DFT results

crystal; system; functional; remark; core-level Si 2p3/2 binding energy (from the vacuum level of the adsorbate-free surface, calibrated to one measured line) [eV]; core-level Si 2p3/2 binding-energy shift (relative to the substrate's own line) [eV]
a-SiO2 with OH coverage of 4.1 nm⁻²; "Si atom (in C4H11OSi; bonded to O and 2 C, and to O of the surface) of the adsorbed product of the step O-H* + SiMe3(OEt) → O-SiMe2(OEt)* + CH4, surface concentration Γ = 0.69 nm⁻²"; PBEsol ΔSCF on r²SCAN+rVV10 geometries; "its lab check passed, but had no case like this; one small patch, and a learned potential made the glass; the surface is metastable, as it has a lower form; the product may have lower forms"; 107.17; -1.42